First-principles data

According to vdW-DF-cx, zirconium monogermanide (ZrGe) [Cmcm, orthorhombic] has a density of states within about 0.2 eV of the Fermi energy of 0.354 states/eV per atom and an average electron speed at the Fermi level of 3.933 10⁵ m/s.